Crystal & Symmetry & Case & Functional & Remark & Result \\
\hline
Pd5Ag & C2/m & -1% biaxial strain in the (001) plane & HISS & - & density of states within about 0.2 eV of the Fermi level 0.970 states/eV per atom \\
SnTaTi$_{2}$ & P4$_{2}$/mmc & +1% equibiaxial strain in (001) & GGA-PBEsol & - & density of states within about 0.2 eV of the Fermi level 1.643 states/eV per atom; energy relative to the unstrained cell 3.177 meV/atom; mean in-plane stress, positive in tension 2.696 GPa \\
Nb$_{2}$VHfN$_{2}$ & Amm2 & - & LDA & - & density of states within about 0.2 eV of the Fermi level 0.728 states/eV per atom \\
Pd$_{7}$W & I4/mmm & under 1.5 GPa & TM & - & density of states within about 0.2 eV of the Fermi level 0.739 states/eV per atom \\
Fe$_{3}$Pt$_{2}$Pd$_{3}$ & R$\bar{3}$m & - & LDA & not the ground state & density of states within about 0.2 eV of the Fermi level 0.889 states/eV per atom; spin polarisation near the Fermi level -41.46 %; largest spin moment on one atom 2.946 μB \\
Zn$_{2}$Sn$_{3}$SeTe$_{4}$ & R3m & - & HSE & - & density of states within about 0.2 eV of the Fermi level 0.091 states/eV per atom \\
SnCd2STe2 & P-3m1 & on the lattice of SnGe2STe2 & LDA & - & density of states within about 0.2 eV of the Fermi level 0.171 states/eV per atom \\
In$_{2}$CuAg$_{2}$Ni & P3m1 & - & OFR2 & - & density of states within about 0.2 eV of the Fermi level 0.327 states/eV per atom \\